{"formula": "MnFeCo2 (010) surface", "sg": "Immm, No. 71", "case": "8.1 Å thin film", "xc": "DFT-PBEsol", "remark": "doubtful: it includes the strain energy of another functional's geometry", "E_surf [J/m2]": 2.52}
{"formula": "titanium nitride (110) surface", "case": "8.9 Å thin film", "xc": "WC", "remark": "doubtful: it includes the strain energy of another functional's geometry", "E_surf [J/m2]": 2.93}
{"formula": "In4AlP4As (11-20) surface", "sg": "R3m, No. 160", "case": "8.3 Å thin film", "xc": "DFT-PBE", "remark": "doubtful: it includes the strain energy of another functional's geometry", "E_surf [J/m2]": 0.55}
{"formula": "δ′-niobium nitride (10-10) surface", "sg": "P6_3/mmc, No. 194", "case": "10.3 Å thin film", "xc": "DFT-PBE", "E_surf [J/m2]": 2.22}
{"formula": "L10 NiCu (110) surface", "sg": "P4/mmm, No. 123", "case": "8.7 Å thin film", "xc": "MACE-MPA-0 (machine-learned potential)", "E_surf [J/m2]": 1.86}
{"formula": "ordered Hf0.5Zr0.5O2 (010) surface", "sg": "Cmmm, No. 65", "case": "13.8 Å thin film", "xc": "PET-OMat-S (machine-learned potential)", "E_surf [J/m2]": 0.88}
{"formula": "ilmenite-type MgSnO3", "sg": "R-3", "case": "(0001) surface, 18.8 Å film", "xc": "DFT-PBE", "remark": "doubtful: it includes the strain energy of another functional's geometry", "E_surf [J/m2]": 0.86}
{"formula": "silica (100) surface", "sg": "Pna2_1, No. 33", "case": "5.1 Å thin film", "xc": "DFT-PBE", "E_surf [J/m2]": 0.67, "experiment": "SiO2 (amorphous): mean surface energy = 0.27 J/m² (surface enthalpy)"}
{"formula": "L12 AlCu3 (111) surface", "case": "8.5 Å thin film", "xc": "DFT-PBEsol", "remark": "doubtful: it includes the strain energy of another functional's geometry", "E_surf [J/m2]": 1.53}
{"formula": "ZrMoP (10-10) surface", "sg": "P-62m, No. 189", "case": "6.0 Å thin film", "xc": "DFT-PBE", "remark": "doubtful: it includes the strain energy of another functional's geometry", "E_surf [J/m2]": 2.29}
{"formula": "CaLiAs (10-10) surface", "sg": "P-62m, No. 189", "case": "6.2 Å thin film", "xc": "DFT-r2SCAN", "remark": "doubtful: it includes the strain energy of another functional's geometry", "E_surf [J/m2]": 1.02}
{"formula": "CoPtNi", "sg": "Imm2", "case": "(010) surface, 7.2 Å film", "xc": "DFT-PBEsol", "E_surf [J/m2]": 2.63}
{"formula": "MgZn3O4", "sg": "Amm2", "case": "(010) surface, 11.9 Å film", "xc": "DFT-PBE", "E_surf [J/m2]": 2.55}
{"formula": "Pt3Se2Te4 (010) surface", "sg": "Cm, No. 8", "case": "6.0 Å thin film", "xc": "r2SCAN+SOC", "remark": "doubtful: it includes the strain energy of another functional's geometry", "E_surf [J/m2]": 0.78}
{"formula": "Mg6SiGe2 (001) surface", "sg": "Immm, No. 71", "case": "13.5 Å thin film", "xc": "DFT-PBE", "remark": "doubtful: it includes the strain energy of another functional's geometry", "E_surf [J/m2]": 0.85}
{"formula": "Ta2NbN3 (10-10) surface", "sg": "P-62c, No. 190", "case": "9.0 Å thin film", "xc": "DFT-r2SCAN", "remark": "doubtful: it includes the strain energy of another functional's geometry", "E_surf [J/m2]": 3.40}
{"formula": "cesium triiodide (010) surface", "sg": "Pnma, No. 62", "case": "13.6 Å thin film", "xc": "DFT (LDA)", "remark": "doubtful: it includes the strain energy of another functional's geometry", "E_surf [J/m2]": 0.12}
{"formula": "zirconium nitride (10-10) surface", "sg": "P6_3/mmc, No. 194", "case": "11.0 Å thin film", "xc": "DFT-PBE", "remark": "doubtful: it includes the strain energy of another functional's geometry", "E_surf [J/m2]": 2.05}
{"formula": "ScInAlN3 (11-20) surface", "sg": "P3m1, No. 156", "case": "9.4 Å thin film", "xc": "DFT-PBEsol", "E_surf [J/m2]": 2.16}
{"formula": "BeZnS2 (11-20) surface", "sg": "R3m, No. 160", "case": "9.0 Å thin film", "xc": "DFT-PBE", "remark": "doubtful: it includes the strain energy of another functional's geometry", "E_surf [J/m2]": 0.38}
{"formula": "InGaNAs (11-20) surface", "sg": "P3m1, No. 156", "case": "7.4 Å thin film", "xc": "DFT-PBE", "E_surf [J/m2]": -0.19}
{"formula": "IrPd2NiGe2", "sg": "P4/nmm", "case": "(100) surface, 5.6 Å film", "xc": "DFT-PBEsol", "E_surf [J/m2]": 1.65}
{"formula": "Cu2O", "sg": "Pn-3m", "case": "(111) surface, 7.3 Å film", "xc": "DFT-PBEsol", "E_surf [J/m2]": 0.93}
{"formula": "L12 Ni3Pt (111) surface", "case": "4.2 Å thin film", "xc": "MEAM (force field)", "E_surf [J/m2]": 1.61}